First-principles data

Li3AcBi2 [P-3m1], (11-20) surface, 9.5 Å film by HSE06 -> E_vac − E_CBM 2.82 eV
half-Heusler ScNiSb [F-43m], (110) facet, 10.7 Å film by r2SCAN -> E_vac − E_CBM 3.83 eV
In4AlP5 (indium aluminum phosphide) [I-4m2], (100) facet, 8.2 Å film by LDA -> E_vac − E_CBM 4.12 eV
LiCN4H2O, sheet by PBEsol -> E_vac − E_CBM 1.59 eV
BaScAuSe3 (barium scandium gold selenide) [P21/m], (010) facet, 4.1 Å film by HSE06 -> E_vac − E_CBM 3.24 eV
Ga4BP5 [R3m], (11-20) facet, 3.7 Å film by PBEsol -> E_vac − E_CBM 3.94 eV
double perovskite Ca2NiWO6, (010) facet, 11.0 Å film by r2SCAN -> E_vac − E_CBM 3.91 eV
BaCaCdPAs [Cmc21], (100) facet, 8.7 Å film by HSE06 -> E_vac − E_CBM 2.65 eV